DFT results

r²SCAN+rVV10 with HSE06 band edges gives SrMg2As2 (0001) [P-3m1] covered by Zr (0001) [P6_3/mmc] (remark: this method failed a lab check: a barrier's change between two metals on one substrate) a barrier height ΦBn of 0.09 eV and a barrier height ΦBp of 1.77 eV.
r²SCAN with HSE06 band edges gives Ti5Si3 on Si(111), with segregated Mg (remark: this method failed its lab check) a barrier height ΦBn of 0.33 eV and a barrier height ΦBp of 0.79 eV.
DFT-r2SCAN predicts that interstitial H at the ZrB2(0001)/GaN(0001) interface (2.85×10¹⁴ per cm²) (remark: the cell has a built-in field; a lone dopant may differ; an idealized interface; this method failed its lab check on Si and Ge) has an electron Schottky barrier height of 0.87 eV and a φB,p of 1.48 eV.
DFT-HSE06 predicts that the interface of TiC(111) on 4H-SiC(000-1) (remark: the cell has a built-in field; an idealized interface; the same calculation in r2SCAN failed its lab check on Si and Ge) has an electron Schottky barrier height of 0.42 eV and a φB,p of 2.72 eV.
r²SCAN+rVV10 with HSE06 band edges gives Ba3P14 (010) [P2_1/c] covered by Fe2B (101) [I4/mcm] (remark: this method failed a lab check: a barrier's change between two metals on one substrate) a barrier height ΦBn of 0.72 eV and a barrier height ΦBp of 1.71 eV.
r²SCAN with HSE06 band edges gives a film of Hf3Si2 on Si (001), with segregated Bi (remark: this method failed its lab check) a barrier height ΦBn of 0.26 eV and a barrier height ΦBp of 0.86 eV.
r²SCAN with HSE06 band edges predicts that a film of HfMo2 on α-Ga2O3 (0001) (remark: this method failed its lab check) has a barrier height ΦBn of 0.48 eV and a barrier height ΦBp of 4.14 eV.
r²SCAN with HSE06 band edges gives a film of IrSn2 on Si (001) (remark: this method failed its lab check) a barrier height ΦBn of 0.73 eV and a barrier height ΦBp of 0.39 eV.